We ran harmonic transition-state theory on RPBE//rev-vdW-DF2 on ring cleavage of surface-bound cyclo[C(CC)CCC(CH3)(O)CHCH] to give the open-chain species CH3C(O)CHCHC(CC)CC* on Ru(10-11) and found that its base-10 logarithm of the forward reaction rate constant in s⁻¹ at 200 °C is 3.7, its base-10 logarithm of the forward reaction rate constant in s⁻¹ at 300 °C is 5.4, its base-10 logarithm of the forward reaction rate constant in s⁻¹ at 400 °C is 6.6 and its decadic logarithm of the backward rate coefficient in s⁻¹ at 300 °C is 1.8.

When the F-transfer step from adsorbed PF2O to the Mo(110) surface, PF2O* → PFO* + F* is calculated with harmonic transition-state theory on optB88-vdW//rev-vdW-DF2 (remark: the same calculation in rev-vdW-DF2 missed its lab check on barriers), the base-10 logarithm of the forward reaction rate constant in s⁻¹ at 200 °C is 8.7, the base-10 logarithm of the forward reaction rate constant in s⁻¹ at 300 °C is 9.5, the base-10 logarithm of the forward reaction rate constant in s⁻¹ at 400 °C is 10.1 and the log10 of the reverse rate coefficient in s⁻¹ per surface site at 300 °C, for unit coverages of the reacting species is 3.4.

When cyclo[C(CH2CH3)CH2CH2CH2CH]* → cyclo[C(CH2CH3)CH2CH2CHCH]* + H* on Rh(111) is calculated with harmonic transition-state theory on r2SCAN+rVV10//rev-vdW-DF2 (remark: the same calculation in rev-vdW-DF2 missed its lab check on barriers; the slab's lower magnetic state isn't used), the base-10 logarithm of the forward reaction rate constant in s⁻¹ at 200 °C is 11.1, the base-10 logarithm of the forward reaction rate constant in s⁻¹ at 300 °C is 11.4, the base-10 logarithm of the forward reaction rate constant in s⁻¹ at 400 °C is 11.7, the log10 of the reverse rate coefficient in s⁻¹ per surface site at 300 °C, for unit coverages of the reacting species is 6.1 and the log10 of the probability of reaction per surface impingement from the gas at 300 °C is 0.0.